DFT results

Task: estimate the r2SCAN+SOC result for BaYZn (P4/mmm).
Answer: average volume per atom 33.4 Å³ per atom

Task: estimate the DFT-LDA result for Sc4Cu3Ag (Im-3m).
Answer: formation energy from the elements -0.27 eV per atom

Q: What does vdW-DF-cx give for Ti3Sn (Pm-3m) (+1% uniaxial deformation along [111])?
A: The DOS near EF (about ±0.2 eV) is 1.479 states/eV per atom, the ΔE vs. the undeformed cell is 1.026 meV per atom and the σ (uniaxial, tension positive) is 2.162 GPa.

Q: What does r²SCAN give for NaYSSe (R3m)?
A: The average volume per atom is 24.0 Å³ per atom.

Task: estimate the GGA-PBEsol result for Cu2ZnSiSSe3 (Cm) (+0.8% isotropic strain within the (001) plane) (remark: without LO-TO splitting).
Answer: highest Γ-point phonon frequency 444 cm⁻¹

Q: What does PET-OMAD-S (machine-learned potential) give for Ca2Rh3Sb (R-3m)?
A: The formation energy from the elements is -0.62 eV per atom.

Q: What does PET-OMAD-S (machine-learned potential) give for ordered In0.5Ga0.5 (Cmcm)?
A: The average volume per atom is 22.0 Å³ per atom.

Q: What does PET-MAD-S 1.6 (machine-learned potential) give for Ra2ZrSnO6 (Fm-3m) (+1% isotropic strain within the (001) plane)?
A: The average volume per atom is 15.5 Å³ per atom.

Q: What does GGA-PBEsol give for keutschite (AgCu2AsS4)?
A: The elastic modulus C44 is 33.10 GPa, the polycrystalline Poisson's ratio ν (Hill average) is 0.353, the polycrystalline longitudinal sound velocity is 4.865 km/s, the shear sound speed (polycrystalline) is 2.317 km/s and the ΘD (elastic) is 291.0 K.

Task: estimate the GGA-PBEsol result for Hf2Ru3Sn (P-3m1).
Answer: theoretical smallest valence-to-conduction band gap at the same k-point 0.244 eV

Task: estimate the SCAN+rVV10 result for InGeGaTe3 (I4mm).
Answer: average volume per atom 27.3 Å³ per atom

Task: estimate the r²SCAN result for Cd2Hg3Te5 (R3m) (-1% biaxial strain in the (0001) plane).
Answer: out-of-plane strain ε⊥ for the (0001) orientation 0.808 %